Calculated properties

1. K2NaVCl6 (Fm-3m): r2SCAN+U+rVV10 electron density-of-states effective mass 7.3 m_e, conduction band effective density of states Nc at room temperature 5e+20 per cm³, E(next same-spin CB) − E(lowest CB) 1.17 eV, hole mass 10 m_e, hole DOS mass mdh 12 m_e, effective valence band density of states (300 K) 1e+21 per cm³
2. Pb3Bi2S6 (C2/m): r2SCAN+rVV10 electron density-of-states effective mass 0.44 m_e, conduction band effective density of states Nc at room temperature 7.3e+18 per cm³, energy difference between the first and second conduction bands 0.36 eV, hole mass 0.64 m_e, hole DOS mass mdh 0.72 m_e, effective valence band density of states (300 K) 1.5e+19 per cm³
3. CsSeH (P2_1/m): r2SCAN+rVV10 electron density-of-states effective mass 0.58 m_e, conduction band effective density of states Nc at room temperature 1.1e+19 per cm³, energy difference between the first and second conduction bands 0.37 eV, hole mass 1.2 m_e, hole DOS mass mdh 2.3 m_e, effective valence band density of states (300 K) 8.5e+19 per cm³
4. NaNpCl5 (C2/c): r2SCAN+rVV10 electron density-of-states effective mass 8.6 m_e, conduction band effective density of states Nc at room temperature 6.3e+20 per cm³, E(next same-spin CB) − E(lowest CB) 0.04 eV, energy offset to the CBM of the other spin channel 0.66 eV, hole mass 15 m_e, hole DOS mass mdh 8.2 m_e
5. HfTaO3N (P2_1): r²SCAN electron density-of-states effective mass 1.6 m_e, conduction band effective density of states Nc at room temperature 5.3e+19 per cm³, energy difference between the first and second conduction bands 0.20 eV, hole mass 1.9 m_e, hole DOS mass mdh 3.2 m_e, effective valence band density of states (300 K) 1.4e+20 per cm³
6. KTl2GaCl6 (P-3m1): r2SCAN+rVV10 electron density-of-states effective mass 0.83 m_e, conduction band effective density of states Nc at room temperature 1.9e+19 per cm³, energy difference between the first and second conduction bands 1.29 eV, hole mass 2.1 m_e, hole DOS mass mdh 7.1 m_e, effective valence band density of states (300 K) 4.8e+20 per cm³
7. Na6MoAs4 (P6_3mc): r2SCAN+rVV10 electron density-of-states effective mass 6.6 m_e, conduction band effective density of states Nc at room temperature 4.2e+20 per cm³, energy difference between the first and second conduction bands 0.00 eV, hole mass 1.7 m_e, hole DOS mass mdh 5.0 m_e, effective valence band density of states (300 K) 2.8e+20 per cm³
8. LiPb2YSe4 (P2/m): r2SCAN+rVV10 electron density-of-states effective mass 0.92 m_e, conduction band effective density of states Nc at room temperature 2.2e+19 per cm³, energy difference between the first and second conduction bands 0.19 eV, hole mass 0.32 m_e, hole DOS mass mdh 0.30 m_e, effective valence band density of states (300 K) 4.1e+18 per cm³
9. NaGa2PaCl8 (P2/m): r2SCAN+rVV10 electron density-of-states effective mass 31 m_e, conduction band effective density of states Nc at room temperature 4.3e+21 per cm³, energy difference between the first and second conduction bands 0.25 eV, hole mass 4.2 m_e, in-plane hole mass 4.9 m_e, hole DOS mass mdh 3.4 m_e
10. Li3PbMnO6 (P1): r²SCAN electron density-of-states effective mass 12 m_e, conduction band effective density of states Nc at room temperature 1.1e+21 per cm³, E(next same-spin CB) − E(lowest CB) 1.16 eV, hole mass 6.2 m_e, hole DOS mass mdh 10 m_e, effective valence band density of states (300 K) 7.9e+20 per cm³
11. KTl2F7 (Cmmm): r²SCAN electron density-of-states effective mass 0.45 m_e, conduction band effective density of states Nc at room temperature 7.5e+18 per cm³, energy difference between the first and second conduction bands 2.53 eV, hole mass 7.3 m_e, hole DOS mass mdh 20 m_e, effective valence band density of states (300 K) 2.3e+21 per cm³
12. YNbPt2Sn2 (Pmn2_1): r²SCAN electron density-of-states effective mass 1.3 m_e, conduction band effective density of states Nc at room temperature 3.6e+19 per cm³, energy difference between the first and second conduction bands 0.00 eV, hole mass 0.93 m_e, hole DOS mass mdh 1.3 m_e, effective valence band density of states (300 K) 3.7e+19 per cm³
13. Sr2NbO3N (Cmcm): r²SCAN electron density-of-states effective mass 1.1 m_e, conduction band effective density of states Nc at room temperature 2.9e+19 per cm³, energy difference between the first and second conduction bands 1.11 eV, hole mass 0.49 m_e, hole DOS mass mdh 1.7 m_e, effective valence band density of states (300 K) 5.7e+19 per cm³
14. Rb2AgRhBr6 (P-3m1): r2SCAN+rVV10 electron density-of-states effective mass 2.7 m_e, conduction band effective density of states Nc at room temperature 1.1e+20 per cm³, energy difference between the first and second conduction bands 0.45 eV, hole mass 3.0 m_e, hole DOS mass mdh 5.6 m_e, effective valence band density of states (300 K) 3.3e+20 per cm³
15. Tl4OsO5 (I4): r2SCAN+rVV10 electron density-of-states effective mass 5.3 m_e, conduction band effective density of states Nc at room temperature 3e+20 per cm³, energy difference between the first and second conduction bands 0.18 eV, hole mass 2.2 m_e, hole DOS mass mdh 7.1 m_e, effective valence band density of states (300 K) 4.7e+20 per cm³
16. C5H9Br4FeN2 (P2_1): r2SCAN+rVV10 electron density-of-states effective mass 13 m_e, conduction band effective density of states Nc at room temperature 1.1e+21 per cm³, E(next same-spin CB) − E(lowest CB) 0.02 eV, hole mass 6.1 m_e, hole DOS mass mdh 8.6 m_e, effective valence band density of states (300 K) 6.3e+20 per cm³
17. Sr2NiTiO6 (Fm-3m): r2SCAN+U electron density-of-states effective mass 4.1 m_e, conduction band effective density of states Nc at room temperature 2.1e+20 per cm³, energy difference between the first and second conduction bands 0.00 eV, hole mass 1.8 m_e, hole DOS mass mdh 5.2 m_e, effective valence band density of states (300 K) 3e+20 per cm³
18. C18H10F8 (P-1): r2SCAN+rVV10 electron density-of-states effective mass 14 m_e, conduction band effective density of states Nc at room temperature 1.3e+21 per cm³, energy difference between the first and second conduction bands 0.76 eV, hole mass 2.9 m_e, hole DOS mass mdh 5.7 m_e, effective valence band density of states (300 K) 3.4e+20 per cm³
19. BeSiSb2 (I-42d): r2SCAN+rVV10 electron density-of-states effective mass 0.53 m_e, conduction band effective density of states Nc at room temperature 9.8e+18 per cm³, energy difference between the first and second conduction bands 0.00 eV, hole mass 0.26 m_e, hole DOS mass mdh 0.86 m_e, effective valence band density of states (300 K) 2e+19 per cm³
20. PtGeSeS2 (C2/m): r2SCAN+rVV10 electron density-of-states effective mass 0.43 m_e, conduction band effective density of states Nc at room temperature 7e+18 per cm³, energy difference between the first and second conduction bands 0.90 eV, hole mass 0.89 m_e, hole DOS mass mdh 0.93 m_e, effective valence band density of states (300 K) 2.2e+19 per cm³
21. K2ScPuTe4 (P2/m): r2SCAN+rVV10 electron density-of-states effective mass 8.6 m_e, conduction band effective density of states Nc at room temperature 6.3e+20 per cm³, E(next same-spin CB) − E(lowest CB) 0.00 eV, hole mass 0.78 m_e, hole DOS mass mdh 0.96 m_e, effective valence band density of states (300 K) 2.4e+19 per cm³
22. C22H27CoO6Ti (P1): r2SCAN+rVV10 electron density-of-states effective mass 15 m_e, conduction band effective density of states Nc at room temperature 1.4e+21 per cm³, energy difference between the first and second conduction bands 0.66 eV, hole DOS mass mdh 27 m_e, effective valence band density of states (300 K) 3.5e+21 per cm³, splitting of the top two valence bands 0.02 eV
23. C12H16N6O6 (P2_1/c): r2SCAN+rVV10 electron density-of-states effective mass 4.3 m_e, conduction band effective density of states Nc at room temperature 2.3e+20 per cm³, energy difference between the first and second conduction bands 0.00 eV, hole mass 5.7 m_e, hole DOS mass mdh 8.5 m_e, effective valence band density of states (300 K) 6.3e+20 per cm³
24. Ca3AlN3 (P21/c): r²SCAN electron density-of-states effective mass 0.42 m_e, conduction band effective density of states Nc at room temperature 6.9e+18 per cm³, energy difference between the first and second conduction bands 0.15 eV, hole mass 5.1 m_e, hole DOS mass mdh 8.7 m_e, effective valence band density of states (300 K) 6.4e+20 per cm³
25. Rb3MnIn3Br8 (R-3m): r2SCAN+U+rVV10 electron density-of-states effective mass 0.51 m_e, conduction band effective density of states Nc at room temperature 9.2e+18 per cm³, E(next same-spin CB) − E(lowest CB) 0.47 eV, energy offset to the CBM of the other spin channel 0.04 eV, hole mass 1.8 m_e, hole DOS mass mdh 5.1 m_e
26. YIn2IO8 (Cmmm): r²SCAN electron density-of-states effective mass 0.33 m_e, conduction band effective density of states Nc at room temperature 4.8e+18 per cm³, energy difference between the first and second conduction bands 3.86 eV, hole mass 0.88 m_e, hole DOS mass mdh 5.8 m_e, effective valence band density of states (300 K) 3.5e+20 per cm³
27. C8H20N2O2Sn (Aea2): r2SCAN+rVV10 electron density-of-states effective mass 1.6 m_e, conduction band effective density of states Nc at room temperature 4.8e+19 per cm³, energy difference between the first and second conduction bands 0.22 eV, hole mass 2.2 m_e, hole DOS mass mdh 2.3 m_e, effective valence band density of states (300 K) 8.7e+19 per cm³
28. KLiMoO4 (Cc): r²SCAN electron density-of-states effective mass 18 m_e, conduction band effective density of states Nc at room temperature 2e+21 per cm³, energy difference between the first and second conduction bands 0.01 eV, hole mass 9.3 m_e, hole DOS mass mdh 9.9 m_e, effective valence band density of states (300 K) 7.8e+20 per cm³
29. La6Al2SiS14 (P3): r²SCAN electron density-of-states effective mass 1.6 m_e, conduction band effective density of states Nc at room temperature 4.9e+19 per cm³, energy difference between the first and second conduction bands 0.38 eV, hole mass 0.94 m_e, hole DOS mass mdh 1.2 m_e, effective valence band density of states (300 K) 3.4e+19 per cm³
30. C12H36Cl2MoP4 (I-42m): r2SCAN+rVV10 electron density-of-states effective mass 4.5 m_e, conduction band effective density of states Nc at room temperature 2.4e+20 per cm³, E(next same-spin CB) − E(lowest CB) 0.00 eV, energy offset to the CBM of the other spin channel 1.14 eV, hole mass 47 m_e, hole DOS mass mdh 7.8 m_e
31. Ag2Cd3P10 (R3m): r²SCAN electron density-of-states effective mass 0.54 m_e, conduction band effective density of states Nc at room temperature 9.9e+18 per cm³, energy difference between the first and second conduction bands 0.75 eV, hole mass 0.53 m_e, hole DOS mass mdh 2.1 m_e, effective valence band density of states (300 K) 7.6e+19 per cm³
32. C6H2N2S2 (P-1): r2SCAN+rVV10 electron density-of-states effective mass 4.6 m_e, conduction band effective density of states Nc at room temperature 2.5e+20 per cm³, energy difference between the first and second conduction bands 0.30 eV, hole mass 3.5 m_e, hole DOS mass mdh 4.4 m_e, effective valence band density of states (300 K) 2.3e+20 per cm³